La3MnGaSe7 in P6_3, 600 K by r2SCAN+rVV10 => single-grain lattice thermal conductivity κl (a axis, 100 nm grain) 0.55 W m-1 K-1, lattice thermal conductivity along the b axis within a single 100 nm grain 0.55 W m-1 K-1, single-grain lattice thermal conductivity κl (c axis, 100 nm grain) 0.78 W m-1 K-1
SrMnSeO6 in P312, 600 K by r2SCAN+U => single-grain lattice thermal conductivity κl (a axis, 100 nm grain) 5.6 W m-1 K-1, lattice thermal conductivity along the b axis within a single 100 nm grain 5.6 W m-1 K-1, single-grain lattice thermal conductivity κl (c axis, 100 nm grain) 2.4 W m-1 K-1